First-principles data

We ran HSE06 on the (100) surface plane of strontium sulfide (SrS₃) in #41 (13.5 Å thick film) and found that its valence band maximum below the vacuum level is 5.06 eV. When the (010) surface plane of thallium copper hafnium sulfide (Tl₂Cu₂HfS₄) in #12 (3.7 Å thick film) is calculated with LDA, the valence band maximum below the vacuum level is 5.43 eV. We ran HSE06 on the (010) surface of CeNbO4 in C2/c (5.6 Å film) and found that its valence band maximum below the vacuum level is 6.26 eV. When the (112̄0) surface plane of ordered PbSe₀.₄Te₀.₆ in #166 (4.5 Å thick film) is calculated with r²SCAN, the valence band maximum below the vacuum level is 4.90 eV.